Computed values

wurtzite CoO(0001) with 5.7 bridging OH per nm² (a model of cobalt's native oxide), reaction O-H* + Hf(NMe2)4 → O-Hf(NMe2)3* + HNMe2 (Hf(NMe2)4 = tetrakis(dimethylamido)hafnium) at a full inhibitor layer of butanethiol (bound by BuSH + OH* → C4H9S* + H2O; 5.7 per nm²), less one molecule per cell,, 1.40 nm² cell | rev-vdW-DF2//r2SCAN+rVV10 (remark: not checked against measurements; from a constrained structure, not a true saddle; this method nearly closes the oxide's gap) | apparent activation energy relative to the separated reactants: 3.36 eV | activation barrier from the adsorbed state: 3.83 eV
HO2(ads) on clean Cu(111), coverage 1.14 per nm², reacted: split into OH (on Cu) and O (on Cu), 1 O-O bond opened | r2SCAN+rVV10 (remark: this method missed its lab check; other products may be lower) | reaction energy for chemisorption from the gas, with reaction at the surface (negative = exothermic): -4.71 eV
orthorhombic Si2CN4 (Aea2), interstitial Cl atom | DD-RSH-CAM (remark: a lower state may be missing; this method missed its lab check) | transition level ε(+1/0) measured from the VBM: 2.10 eV | transition level ε(+1/0) measured down from the CBM: 5.37 eV | transition level ε(0/-1) measured from the VBM: 2.71 eV | transition level ε(0/-1) measured down from the CBM: 4.76 eV
gaseous SnClI, name: chloroiodotin | PBE0-D3(BJ)//ωB97X-D3(BJ) (remark: not checked against measurements; probably a little low, as the bonds to iodine come out too short) | electron affinity (vertical): 1.52 eV | vertical photodetachment energy of the anion: 1.83 eV
Ge•(Si₂Ge) dangling bond near the relaxed Si0.25Ge0.75(001)/SiO2 boundary, 0.9 Å into the Si0.25Ge0.75 from interface 1, total charge 0, reaction: Ge• + H2 → Ge-H + H | r2SCAN+rVV10 + transition-state theory with a kT/h prefactor (remark: one path at one site in one model; the released atom ends up bonded, not free; the same calculation in HSE06 missed its lab check) | order of magnitude, log10(k/s⁻¹), of the forward rate with zero-point vibrational energy correction at 125 °C: 5.7 | order of magnitude, log10(k/s⁻¹), of the forward rate with zero-point vibrational energy correction at 400 °C: 8.9
α-cristobalite SiO2 (101) with silanol number αOH = 4.9 nm⁻² (single silanols), B atom (in BCl3HHfO2; bonded to 2 O, and to O of the surface) of the adsorbed product of the step B-O-H* + HfCl4 → B-O-HfCl3* + HCl (earlier: BCl3 binds at O-H and loses Cl as HCl, then H2O replaces the grafted group's Cl with OH, releasing HCl (twice)), coverage 0.61 per nm² | HSE06 ΔSCF on r2SCAN+rVV10 geometries (remark: its lab check passed, but had no case like this; the product may have lower forms) | B 1s binding energy (referenced to the vacuum level of the adsorbate-free surface, calibrated to one measured line): 198.78 eV
a-Al2O3 with a surface OH coverage of 7.2 per nm², reaction SiMe2(nBu)(NMe2) → SiMe2(nBu)* + NMe2* (SiMe2(nBu)(NMe2) = butyl(dimethylamino)dimethylsilane), 2.22 nm² cell, gas at 10 Pa | transition-state theory on optB88-vdW//r2SCAN+rVV10 (remark: r2SCAN+rVV10 missed its lab check on sticking probabilities; one patch of a glass that a learned potential made; the product can fall back, so it assumes a further step that takes 1 s; the slab has a lower form; with estimated vibrations) | log10 of the net turnover frequency in s⁻¹ at 150 °C, neglecting competing reactions: -16.9 | log10 of the net turnover frequency in s⁻¹ at 250 °C, neglecting competing reactions: -16.7 | log10 of the net turnover frequency in s⁻¹ at 350 °C, neglecting competing reactions: -16.8 | log10 of the net turnover frequency in s⁻¹ at 450 °C, neglecting competing reactions: -17.0
wurtzite-type AlN with scandium substituted on 25% of the cation sites, (0001) film at -3% biaxial strain, one quasi-random Al36Sc12N48 cell, single domain | r²SCAN (remark: not checked against measurements) | piezoelectric strain coefficient d33,f of a clamped thin film, normal to the film plane: 4.01 pm/V